* V_O–2H complex near the HfSiO4/Si(001) interface, 0.4 Å into amorphous HfSiO4 from interface 1, the upper Si(001) face against HfSiO4: HSE (remark: one site in one model; the passivant doesn't stay bonded at the defect; its depth differs with its charge; this method missed its lab check) thermodynamic charge-state transition energy (+2/0) from the top of the silicon valence band 0.52 eV
* Si vacancy with added H near the interface of SiO2 on Si(001) (model 2), in the silicon, 2.7 Å away from interface 1: HSE (remark: one site in one model; one charge is only metastable; this method missed its lab check) thermodynamic charge-state transition energy (+1/0) from the top of the silicon valence band -0.02 eV